Calculated properties

Within HSE06 hybrid DFT, monoclinic NaSrGd2Y3O5Cl6 (Cm) is found to have a calculated VBM–CBM gap of 0.68 eV.

Within r2SCAN meta-GGA, rhombohedral RbNdTc2O6 (R3) is found to have a ΔHf of -2.18 eV atom⁻¹.

Within r2SCAN+U, tetragonal Mn4VO10 (P4_2/mnm) is found to have a ΔHf of -1.97 eV atom⁻¹.

Within HSE06 hybrid DFT, tetragonal Ba4Sb2Te (I-42d) is found to have a calculated VBM–CBM gap of 1.58 eV.

AlGeBi (Pm) was studied in r2SCAN+rVV10, where its density ρ equals 6.78 g/cm³, its energy above the convex hull of competing phases equals 57 meV atom⁻¹, its atomization energy per atom equals 3.39 eV atom⁻¹ and its Fermi-level density of states equals 0.22 per eV per atom.

Na2HfS3 (C2/m) was studied in HSE06 hybrid DFT, where its electrochemical window width versus sodium equals 1.92 V.

Within r2SCAN+rVV10, TeO (P21) is found to have a ΔHf of -0.82 eV atom⁻¹.

Within r2SCAN+rVV10, Ca5P3 (Pnma) is found to have a volume per atom of 24.6 Å^3/atom.

MoMnSi (Pnma) was studied in r2SCAN meta-GGA, where its ΔHf equals -0.36 eV atom⁻¹.

Within r2SCAN+U, tetragonal CaFeScO4 (P4_122) is found to have a max. atomic moment of 3.86 μB, a saturation magnetisation μ_0M_s of 0.00 T and a ferromagnetic stabilization energy relative to the lowest competing magnetic order of -7 meV per magnetic atom.

Within r2SCAN meta-GGA, orthorhombic Hf5Ti2B2 (Pmmn) (remark: the magnetic order is undecided) is found to have a max. atomic moment of 0.16 μB, a saturation magnetisation μ_0M_s of 0.00 T, a magnitude of the spin polarization at the Fermi level of 0.00 % and a ferromagnetic stabilization energy relative to the lowest competing magnetic order of -0.7 meV per magnetic atom.

tetragonal Cr7Ge (P-4m2) was studied in DFT (PBEsol), where its density ρ equals 7.82 g/cm³, its energy above the convex hull of competing phases equals 93 meV atom⁻¹ and its Fermi-level density of states equals 0.49 per eV per atom.